Crystal & Symmetry & Theory & Remark & ρ$_0$ per at.% excess Pd (dilute limit, Pd_Al antisites) [micro-ohm cm] & ρ$_0$ per at.% excess Al (dilute limit, Al_Pd antisites) [micro-ohm cm] \\
\hline
cubic PdAl & P2$_1$3 & r2SCAN + defect scattering theory & not checked against measurements & 42.4 & 15.0 \\